Simulation summary

r2SCAN molecular dynamics predicts that the recoil ejection of GeBr2 from the surface of pristine Ge(100) in the p(2×2) buckled-dimer reconstruction after an uptake of 12.5 Br atoms nm⁻² (3.29 eV of recoil energy imparted along the outward normal to the entire GeBr2 moiety, attached via 2 Ge–Ge bonds with its Ge lying 1.57 Å beneath the topmost atom, 1.28 nm² simulation cell, 0 K, single run) has an out-of-plane translational kinetic energy of the GeBr2 group at time 33.32 fs of 2.67 eV, an out-of-plane translational kinetic energy of the GeBr2 group at time 68.79 fs of 1.78 eV, an out-of-plane translational kinetic energy of the GeBr2 group at time 116.79 fs of 0.99 eV, an out-of-plane translational kinetic energy of the GeBr2 group at time 176.79 fs of 0.71 eV, an out-of-plane translational kinetic energy of the GeBr2 group at time 248.79 fs of 0.55 eV and an out-of-plane translational kinetic energy of the GeBr2 group at time 326.79 fs of 0.46 eV.